Computed values

Crystal; Case; Theory; Remark; Result
amorphous Ga-Zn oxide (Ga:Zn = 5:1); "Ga atom (neighbours O at 1.82, 1.84 and 1.85 Å; H at 1.62 Å; nearest metal Ga at 3.11 Å; 1.62 Å from the defect) at an O vacancy holding one H (charge -1; as H on metal; the missing O was bonded to 3 Ga; nearest metals Ga at 1.8 Å, Ga at 1.8 Å, Ga at 2.5 Å, Ga at 3.4 Å and Ga at 3.7 Å)"; HSE06 on r²SCAN geometries; "such values missed their lab check; a learned potential made the glass; metals trap two of the electrons"; "nuclear quadrupole coupling constant C_Q of ⁷¹Ga -12.9 MHz; EFG tensor asymmetry 0.36"
a-In-Ga-O (cation ratio In:Ga = 1:5); "Ga atom (neighbours O at 1.85, 1.86 and 1.97 Å; H at 1.52 Å; nearest metal Ga at 2.99 Å; 1.52 Å from the defect) at interstitial H (charge -1; as H on metal; nearest metals Ga at 1.5 Å, Ga at 2.6 Å, Ga at 2.7 Å, In at 2.8 Å and Ga at 3.1 Å)"; HSE06 on r²SCAN geometries; "such values missed their lab check; a learned potential made the glass; usually not the lowest form at this charge; includes a lasting rearrangement of the glass"; "nuclear quadrupole coupling constant C_Q of ⁷¹Ga 36.8 MHz; EFG tensor asymmetry 0.82"
In-Ga-Zn oxide (amorphous, 5:1:6 metal atomic ratio); "Ga atom (bonded to 4 O; 3.65 Å from the defect) at interstitial H (charge -1; as H on metal; nearest metals Zn at 1.6 Å, Zn at 1.7 Å, In at 3.1 Å, In at 3.4 Å and Zn at 3.4 Å)"; LAK on r²SCAN geometries; "such values missed their lab check; a learned potential made the glass; usually not the lowest form at this charge; includes a lasting rearrangement of the glass"; nuclear quadrupole coupling constant C_Q of ⁷¹Ga -9.3 MHz
In-Ga-Zn oxide (amorphous, 3:2:1 metal atomic ratio); "Ga atom (bonded to 6 O; 3.81 Å from the defect) at an O vacancy holding one H (charge +1; as H on metal; the missing O was bonded to 2 In, 1 Ga and 1 Zn; nearest metals Ga at 1.8 Å, Zn at 2.1 Å, In at 2.2 Å, In at 2.5 Å and In at 3.4 Å)"; HSE06 on r²SCAN geometries; "such values missed their lab check; a learned potential made the glass"; nuclear quadrupole coupling constant C_Q of ⁷¹Ga 17.0 MHz